Computed values

Within rev-vdW-DF2, an ordered monolayer of the thiol C11H24OS (R-SH → RS* + H*, R = 11-hydroxyundecyl, H* on a surface anion) on bare rutile SnO2(110) (Γ = 4.66 molecules nm⁻², 2/cell) (remark: sensitive to the slab's thickness) is found to have a number of gauche bonds in the tails of 0 per cell, a mean number of bonds to the surface of 1 per molecule and a mean bond length from the molecule's S to the surface's Sn of 2.54 Å.

Within r²SCAN-D4//ωB97X-D3(BJ), the gas-phase dissociative ionization e⁻ + CoCp(CO)(NMe3) → CoCp(NMe3) + CO⁺ + 2 e⁻ (remark: not checked against measurements; the double hybrid and the other functionals disagree; a ground state's spin is unsure) is found to have a thermochemical threshold energy at 0 K of 15.49 eV.